According to LDA, ordered Ga0.5Al0.5N in P3m1 (P3m1 order with 12% unlike pairs) (remark: doubtful: it includes the strain energy of another functional's geometry) has an E_rel (reference: P3m1 ordering, 25% unlike pairs) of -0.683 meV/atom. At the PBEsol level, NbFe2Ni5 in I4/mmm (on the lattice of CrFe2Ni5) shows a net magnetization of 0.76 Bohr magnetons per atom.